Computed values

When a substitutional nitrogen impurity in C (Fd3̄m) (net charge +1 per defect, number density 1 x 10^20/cm^3, scattering by free charge carriers excluded) is calculated with r2SCAN + T-matrix and Boltzmann transport (remark: this method missed its lab check on dopants that give free carriers), the phononic thermal conductivity k_ph at 200 K is 4090 W m⁻¹ K⁻¹, the phononic thermal conductivity k_ph at 400 K is 1250 W m⁻¹ K⁻¹ and the phononic thermal conductivity k_ph at 600 K is 819 W m⁻¹ K⁻¹.

We ran rev-vdW-DF2 on MoBr₂ on Si-terminated Mo₅Si₃(110) and found that its net Bader charge of the adsorbate is -0.61 e, its adsorption-induced work function shift Δφ for a surface area of 1.01 nm² per adsorbate is -0.34 eV and its highest adsorbate normal-mode frequency (harmonic approximation) is 221 cm-1.

When a wurtzite Al₀.₆₇Sc₀.₃₃N(0001) thin-film capacitor with its top and bottom Pt(111) electrodes shorted together (8 cation planes thick, ordered alloy with zigzag chains of the rarer cation, at -2% biaxial strain, fcc Pt strained to fit the film, abrupt single-domain model) is calculated with r2SCAN+rVV10 (remark: not checked against measurements), the algebraically smaller principal strain of the electrode made commensurate with the film (compression negative) is -0.7 % and the major principal strain imposed on the electrode to fit the film (positive in tension) is -0.3 %.

We ran r2SCAN on tellurium incorporated on the oxygen sublattice in monoclinic Ga₂O₃ (O site type: 3 × Ga at mean 1.91 Å, spin polarization 0 μB at q = +2 and 1 μB at q = +1) (remark: a lower electronic state was found; one charge is never the lowest (negative U); such values missed their lab check) and found that its reorganization energy in charge state +2, from the optimized geometry of charge state +1 is 1.44 eV, its Huang–Rhys factor in charge state +2, starting from the geometry of charge state +1 is 34, its effective phonon energy at charge +2, +2/+1 configuration coordinate is 38 meV and its effective phonon energy at charge +1, +2/+1 configuration coordinate is 31 meV.

When the reaction in which H₂O₂ oxidizes the Si-Si bond of the silicon model cluster Si(OH)₃-SiH₃ in water (extra explicit H2O: 6, etchant: 1 mol/L, reaction type: multistep oxidation) is calculated with LC-ωPBE-D3(BJ)/SMD//B3LYP-D4 (remark: this method missed its lab check; in ωB97M-V/SMD it lies below a neighboring minimum, so is no barrier from that side), the Gibbs free energy of the first transition state (Si-O bond formation and H transfer) relative to the separated reactants at 25 °C is 71.2 kJ/mol.

When the reaction [C4H9S]* + Ru(EtCp)2 → EtCp* + [C4H9S]Ru(EtCp) (Ru(EtCp)2 = bis(ethylcyclopentadienyl)ruthenium) at a full inhibitor layer of butanethiol (bound by BuSH + OH* → C4H9S* + H2O; 3.3 per nm²), less one molecule per cell, on a-HfO₂ with a surface OH coverage of 6.7 per nm² (in-plane cell area 1.19 nm²) is calculated with HSE06-D3(BJ)//r2SCAN+rVV10 (remark: not checked against measurements; a lower path may exist; from a constrained structure, not a true saddle; one patch of a glass that a learned potential made; the constraint may raise the top; the true top may be higher), the apparent barrier (transition state vs. separated reactants) is 2.96 eV and the barrier height measured from the adsorbed state is 4.10 eV.

When an O atom (bonded to 2 In and 1 Ga; 2.76 Å from the defect) at interstitial H (charge +1; as a hydroxyl; nearest metals Zn at 2.5 Å, In at 2.5 Å, Zn at 2.7 Å, In at 2.8 Å and Ga at 3.5 Å) in amorphous In-Ga-Zn oxide (In:Ga:Zn = 3:1:2) is calculated with LAK on r2SCAN geometries (remark: such values missed their lab check; a learned potential made the glass; includes a lasting rearrangement of the glass), the ¹⁷O quadrupole coupling constant (C_Q) is 4.58 MHz.

When gas-phase negative ion formation via e⁻ + InCl₂I → InClI⁻ + Cl is calculated with PBE0-D3(BJ)//ωB97X-D3(BJ) (remark: not checked against measurements), the thermochemical reaction threshold ΔE(0 K) is 0.36 eV.

We ran harmonic transition-state theory on r2SCAN+rVV10//rev-vdW-DF2 on the surface reaction TiH(NH₂)F_ads → TiH(NH₂)_ads + F_ads on TiN(100), N/Ti termination (remark: the same calculation in rev-vdW-DF2 missed its lab check on barriers) and found that its log10(k_f/s⁻¹) at 200 °C is -4.1, its log10(k_f/s⁻¹) at 300 °C is -1.2, its log10(k_f/s⁻¹) at 400 °C is 0.8 and its log10 of the backward rate constant in site⁻¹ s⁻¹ at 300 °C and unit coverages is 7.0.

We ran harmonic transition-state theory on RPBE//rev-vdW-DF2 on the reaction Al(dmap)I2* → AlI2* + dmap* on Al/Ni-terminated NiAl(110) (dmap: 1-dimethylamino-2-propoxide) (remark: the barrier may be far too high, as the path may not begin at the reactant's lowest pose; DFT didn't follow the whole path) and found that its log10 of the backward rate constant in site⁻¹ s⁻¹ at 300 °C and unit coverages is 8.9 and its base-10 logarithm of the reactive sticking coefficient at 300 °C is -13.8.

We ran HSE06 + Boltzmann transport with a constant mean free path on CaRh₂Si₂ (I4/mmm) (structure optimized with r2SCAN) (remark: not checked against measurements) and found that its transverse orbital magnetoresistance Δρ/ρ at Bλ = 100 T nm (averaged over three axes) is 0.39 %, its transverse orbital magnetoresistance Δρ/ρ at Bλ = 1000 T nm (averaged over three axes) is 14 %, its longitudinal orbital magnetoresistance Δρ/ρ at Bℓ = 100 T nm, averaged over three axes is 0.15 % and its longitudinal orbital magnetoresistance Δρ/ρ at Bℓ = 1000 T nm, averaged over three axes is 7.5 %.

When a primary Si recoil in SiO₂ (α-quartz prototype, PKA CN = 4 (O), N = 180 atoms, T = 0 K, v_0 along [0.5 0.5 -1 -0.51], 36° to a PKA→neighbor bond, impact parameter b = 0.7 Å for O 3.4 Å downrange, E_PKA = 39.1 eV, single run) is calculated with HSE06 on r2SCAN geometries (remark: not checked against measurements), the stored defect energy after relaxation is 8.63 eV.

We ran r2SCAN on the (0001) I3 (T2) stacking fault in Cd (P6₃/mmc) (remark: not checked against measurements) and found that its fault energy per unit area is 51.4 mJ/m² and its unrelaxed fault energy is 48.8 mJ/m².

When cleavage of free HfF₂Cl₂⁺ into HfF₂Cl and Cl with the charge retained on the Cl fragment is calculated with ωB97M-V//ωB97X-D3(BJ) (remark: not checked against measurements), the ΔE_diss(0 K) is 6.71 eV.

When an O atom (bonded to 1 Ga and 2 Zn at 1.82 to 1.96 Å) in a-GaZnO (Ga:Zn = 2:1) (pristine structure from quench run 2) is calculated with r2SCAN with semicore states (remark: such values missed their lab check; a learned potential made the glass), the ¹⁷O quadrupole coupling constant (C_Q) is 6.03 MHz.

When gaseous CHFI⁺ (cation of: fluoroiodomethyl radical) is calculated with ωB97M-V//ωB97X-D3(BJ), the spin multiplicity of the ground state is 1.

We ran r2SCAN on As substituting for Si at the Σ9 (221)[1-10] symmetric tilt grain boundary in fluorite CoSi2 (on a Si site at a distance of 2.7 Å from the grain boundary plane, 1 solute atom per 1.27 nm² of boundary) (remark: not checked against measurements) and found that its E_seg relative to a substitutional site in bulk CoSi₂ (negative if bound) is 0.06 eV.

We ran r2SCAN-D4//ωB97X-D3(BJ) on dissociative electron ionisation of an isolated BH molecule into B⁺, neutral H and 2 outgoing electrons (remark: not checked against measurements) and found that its thermochemical reaction threshold ΔE(0 K) is 12.05 eV.

We ran r2SCAN on B on Ga's site next to a vacancy of Ga in zinc-blende GaAs (F-43m) (charge -3, Cs symmetry, local vibrational mode: the 3rd highest of 3) and found that its KE(defect B)/KE(mode) is 0.93, its mode kinetic energy fraction on As at 2.21 Å from the defect B atom (higher value of 2 such neighbors) is 0.02, its KE(As)/KE(mode) for As at 2.21 Å from defect B (lower ratio of 2 such atoms) is 0.02 and its angular deviation from ⟨110⟩ of the motion of the boron atom in the defect is 0 degrees.

We ran LAK on r2SCAN geometries on an O atom (bonded to 1 In, 1 Ga and 1 Zn; to 1 In, 1 Ga and 2 Zn without the defect; 2.56 Å from the defect) at an O vacancy (charge 0; the missing O was bonded to 2 In, 1 Ga and 1 Zn; nearest metals In at 1.8 Å, In at 1.9 Å, Ga at 2.2 Å, Zn at 2.5 Å and Ga at 3.6 Å) in In-Ga-Zn oxide (amorphous, 1:3:2 metal atomic ratio) (remark: such values missed their lab check; a learned potential made the glass) and found that its ¹⁷O quadrupole coupling constant (C_Q) is 3.26 MHz.

We ran r2SCAN+rVV10 on HfCl4 adsorbed on fluorinated bixbyite In2O3(111), with 3.4 bridging F per nm² (coverage 0.56 per nm², intact) (remark: not checked against measurements; a bond of the surface opens) and found that its E_ad (negative values indicate attraction to the surface) is -2.79 eV.

When the gas-phase dissociative electron attachment e⁻ + SnF2(NH2) → SnF(NH2)⁻ + F is calculated with ωB97M-V//ωB97X-D3(BJ) (remark: not checked against measurements), the thermochemical reaction threshold ΔE(0 K) is 2.37 eV.

When the carbon interstitial in hexagonal CdS is calculated with r2SCAN+rVV10, the shortest C–S separation, defect charge +4 is 1.72 Å and the shortest C–S separation, defect charge +3 is 1.75 Å.

We ran PBE0-D3(BJ) on the gas-phase reaction ZnMe(NEt2) → ZnHMe + EtN=CHMe (remark: not checked against measurements) and found that its single-step barrier height in enthalpy at 298 K is 166.6 kJ/mol and its ΔS‡ (298 K, 1 bar), one step is 2 J/(mol K).